At the GGA-PBEsol level, Lu4Te5S in Pm, monoclinic shows a directional harmonic mean hole mass ⟨1/mh*⟩⁻¹ of 0.245 m_e, a GH of 17.82 GPa, an isotropic Young's modulus in the Voigt–Reuss–Hill (VRH) scheme of 45.55 GPa, a largest normal-mode wavenumber at the simulation cell's Brillouin-zone center of 258.4 1/cm, an alloy formation enthalpy from the P21/m parent compounds Lu2Te3 and Lu2S3 of 5.974 meV atom⁻¹ and a Voigt-Reuss-Hill Poisson ratio ν_VRH of 0.278.